crystal & case & method & remark & result \\
\hline
β-Si₃N₄(0001) slab terminated by 6.0 NH₂ and 6.0 NH per square nanometer of surface & N atom (in Cl3H2NTa; bonded to 2 H and Ta) of the adsorbed product of the step N-TaCl4* + NH3 → N-TaCl3(NH2)* + HCl (earlier: TaCl5 binds at N-H and loses Cl as HCl), surface coverage 0.67 nm⁻² & r²SCAN ΔSCF on r²SCAN+rVV10 geometries & its lab check passed, but had no case like this; the product may have lower forms & binding energy E_b of the nitrogen 1s level with respect to the vacuum level of the surface without adsorbates (calibrated to one measured line) 401.50 eV; N 1s chemical shift referenced to the substrate's own N 1s line 1.08 eV; initial-state N 1s chemical shift referenced to the substrate signal 0.46 eV; final-state term of ΔE_B(N 1s) relative to the substrate peak 0.62 eV \\
α-cristobalite SiO₂ (101) with silanol number α_OH = 4.9 nm⁻² (single silanols) & N atom (in C6H14NSi; bonded to 2 C and Si; accepting an H bond from O) of the adsorbed product of the step O-H* + SiMe3(NC4H8) → O-SiMe2(NC4H8)* + CH4, surface coverage 0.61 nm⁻² & r²SCAN ΔSCF on r²SCAN+rVV10 geometries & its lab check passed, but had no case like this; the product may have lower forms & binding energy E_b of the nitrogen 1s level with respect to the vacuum level of the surface without adsorbates (calibrated to one measured line) 404.27 eV \\